First-principles data

Ir(111) with 0.25 ML of O in fcc hollows, (2×2), band of the C-H stretch of CH bonded to two C and Ru (the higher in wavenumber of 2 such; 8 modes per cell) at the reacting site after the step RuCp2 → C10H9Ru* + H* (RuCp2 dissociates at a C-H bond of a ring), 1.0 nm² per periodic cell by GGA-PBEsol (remark: not checked against measurements; the product may have lower forms) → integrated IR absorption intensity per cell, polarised along the surface normal 8.2 km/mol
bare anatase TiO2(101), surface Ti atom (bonded to 6 O, and to O of the adsorbate; 1.4 Å below the adsorbate-free surface's top heavy atom) beside adsorbed atomic O, coverage 0.86 per nm² by PBEsol ΔSCF on r²SCAN+rVV10 geometries (remark: less sure for a transition metal in a compound) → E_B(Ti 2p3/2) − E_B(substrate Ti 2p3/2) 0.21 eV
monoclinic HfO2 [#14], pair made of a Lu dopant on a Hf site and a Lu dopant on a Hf site, N↑ − N↓ equivalent to 1 μB at q = -1 and 0 μB at q = -2, higher-lying local minimum at q = -1 by r²SCAN (remark: one charge is never the lowest (negative U); the pair isn't bound at some charges; such values missed their lab check) → effective phonon energy ħΩ in charge state -1, along the -1/-2 configuration coordinate 25 meV, Franck–Condon shift d_FC in charge state -2, from the geometry of charge state -1 0.34 eV, Huang–Rhys factor on the q = -2 potential energy surface, starting from the q = -1 structure 5.4, effective phonon energy ħΩ in charge state -2, along the -1/-2 configuration coordinate 31 meV, FWHM at 0 K of the luminescence from electron capture by a centre of charge -1 0.38 eV
reaction Hf(cyclo[CCHCHCHCH])CpCl* → HfCpCl* + cyclo[CCHCHCHCH]* on Hf/N-terminated HfN(100) by harmonic transition-state theory on RPBE//rev-vdW-DF2 → log10 k_f(200 °C) in s⁻¹ -1.8, log10 k_f(300 °C) in s⁻¹ 0.7, log10 k_f(400 °C) in s⁻¹ 2.4, log10 of the backward rate constant in site⁻¹ s⁻¹ at 300 °C and unit coverages 6.3
Hf [#194], substitutional Si atom by RPBE on r²SCAN geometries (remark: not checked against measurements) → E_sol(Si) vs. bulk Si -0.50 eV
monolayer Cl-terminated Ge(111) (one Cl per top Ge atom) after uptake of a further 6.4 Cl atoms per nm², 1.25 nm² slab cell by RPBE//r²SCAN+rVV10 (remark: a rebuilt layer, which a real surface needn't reach; r2SCAN+rVV10 missed its lab check on level shifts) → ΔV_vac relative to the unmodified surface, referenced to the bulk-like potential in the slab interior -0.02 eV
dissociation of adsorbed N2H4 into 2 adsorbed NH2 on Ru(0001) with 9.8 preadsorbed CO per nm², slab cell with a surface area of 1.02 nm² by r²SCAN+rVV10//rev-vdW-DF2 (remark: the same calculation in rev-vdW-DF2 missed its lab check on clean surfaces' barriers; any barrier to entering the layer is left out) → E_TS − E(gas-phase reactant) -1.59 eV
2H-WS2, C dopant on a S site, spin magnetic moments of 0 and 1 μB in charge states 0 and -1, respectively by r²SCAN (remark: such values missed their lab check) → FWHM at 0 K of the luminescence from electron capture by a centre of charge 0 0.11 eV, photoluminescence linewidth at 0 K for recombination of a valence-band hole with the defect in charge state -1 0.10 eV